Simulation summary

non-spin-polarized r2SCAN+rVV10//rev-vdW-DF2 in VASP gives the cleavage of Sc(C2H4)Cl2 adsorbed on Al3Sc(111) into ScCl2 and C2H4 surface species (remark: the same calculation in rev-vdW-DF2 missed its lab check; these minima needn't be the lowest) a forward barrier height from the neighbouring reactant-side minimum to the transition state of 0.409 eV and a transition-state energy relative to the local minimum just after it on the reaction path of 0.029 eV.